Calculated properties

Au4InBi (R3, rhombohedral), ε_[0001] = +3%, uniaxial by PET-MAD-S 1.6 (machine-learned potential) (remark: without LO-TO splitting) => top zone-centre optical mode 160 cm-1
HgCdSeTe (Amm2, orthorhombic) by PET-OMat-S (machine-learned potential) (remark: without LO-TO splitting) => top zone-centre optical mode 147 cm-1
Ge3Sn (P-3m1, trigonal), +1.6% equibiaxial strain in (0001) by GFN1-xTB (tight binding) (remark: without LO-TO splitting) => top zone-centre optical mode 238 cm-1
RuSi (P213, cubic), in the FeSi lattice by PET-MAD-S 1.6+D3(BJ) (machine-learned potential) (remark: without LO-TO splitting) => top zone-centre optical mode 570 cm-1
K2LaLuTe4 (C2/m, monoclinic) by MACE-MPA-0+D3(BJ) (machine-learned potential) (remark: without LO-TO splitting) => top zone-centre optical mode 144 cm-1
NiB (Cmcm), -0.75% uniaxial strain along [001] by DFT-PBEsol (remark: without LO-TO splitting) => top zone-centre optical mode 800 cm-1
MgZnTe2O8 (P2, monoclinic) by PET-OMat-S (machine-learned potential) (remark: without LO-TO splitting) => top zone-centre optical mode 754 cm-1
Ca4CSI2 (C2/m, monoclinic) by MACE-MPA-0 (machine-learned potential) (remark: without LO-TO splitting) => top zone-centre optical mode 342 cm-1
CsKO (F-43m, cubic) by PBE+D3(BJ) (remark: without LO-TO splitting) => top zone-centre optical mode 184 cm-1
BiGaO3 (R-3c, rhombohedral) by PBE+D3 (remark: without LO-TO splitting) => top zone-centre optical mode 665 cm-1
alpha-Ti (P63/mmc, hexagonal), -1.6% equibiaxial strain in (0001) by DFT-PBE (remark: without LO-TO splitting) => top zone-centre optical mode 184 cm-1
CdB2TiO6 (R-3, rhombohedral) by MACE-MPA-0 (machine-learned potential) (remark: without LO-TO splitting) => top zone-centre optical mode 1154 cm-1
rutile TiO2, +1.2% equibiaxial strain in (001) by DFT-PBEsol (remark: without LO-TO splitting) => top zone-centre optical mode 773 cm-1 [measured: unstrained TiO2 (rutile, P42/mnm): highest zone-centre phonon 826 cm⁻¹ (B2g, highest Raman-active mode)]
K3LaBr6 (Fm-3m, cubic) by SevenNet-0 (machine-learned potential) (remark: without LO-TO splitting) => top zone-centre optical mode 166 cm-1
Ag9Pd5 (P3m1, trigonal) by PET-OMAD-S (machine-learned potential) (remark: without LO-TO splitting) => top zone-centre optical mode 213 cm-1
AlGa5N6 (P-6m2, hexagonal) by PBE+D3(BJ) (remark: without LO-TO splitting) => top zone-centre optical mode 784 cm-1